Computed values

We ran DD-RSH-CAM with spin-orbit coupling on LiTaTeO6 (space group R3) and found that its calculated bandgap is 5.67 eV.